1. amorphous InGaZnO4 of low density (5.53 g/cm³), Ga atom (neighbours O at 1.83, 1.85, 1.88 and 1.93 Å; nearest metal Zn at 3.10 Å; 2.61 Å from the defect) at interstitial H (charge 0; as H on metal; nearest metals Zn at 1.7 Å, Zn at 1.8 Å, Ga at 2.6 Å, Ga at 3.3 Å and Zn at 3.3 Å): LAK on r2SCAN geometries (remark: a learned potential made the glass; the isotropic part lacks core polarization; this form is never the stable one in HSE06) A_iso(⁶⁹Ga) -25.9 MHz, gallium-69 principal hyperfine value of least magnitude -24.7 MHz, ⁶⁹Ga hyperfine tensor eigenvalue of second-largest magnitude -25.9 MHz, largest-magnitude ⁶⁹Ga A-tensor principal component -27.0 MHz
2. α-quartz SiO2, As_Si–H_i center, lowest formation energy configuration for each q: DD-r2SCAN (remark: the pair may not be bound; not checked against measurements) defect relaxation volume in charge state -2 at EF = E_VBM 30.1 Å³, relaxation volume at charge -2, Fermi level at the bottom of the conduction band -11.2 Å³, strain derivative of the defect formation energy, dE_f/dε, for biaxial tension in the (001) plane, q = -2, EF at the VBM -109 meV/%, minimum ∂E_form/∂ε over orientations, uniaxial tension along [100] with lateral relaxation, charge state -2, Fermi level at Ev -87 meV/%, formation energy change per unit tensile strain under [100] uniaxial stress, highest value over orientations, q = -2, EF at the valence band maximum -22 meV/%